DFT results

tetragonal ZrO₂ by PET-OMat-S+D3(BJ) (machine-learned potential) => elastic modulus C44 33.81 GPa, isotropic Poisson ratio (VRH) 0.318, longitudinal sound speed in the polycrystalline material 6.817 km s⁻¹, v_t (polycrystal) 3.523 km s⁻¹, Debye temperature from elastic constants 523.1 K [lab value: Poisson's ratio 0.31 (298 K, partially stabilised with 3 mol% Y2O3); ZrO2 (phase not stated): longitudinal speed of sound 7020 m/s, or 7.02 km/s (ceramic, sample density 5.70 g/cm3), transverse speed of sound 3660 m/s (ceramic, sample density 5.70 g/cm3)]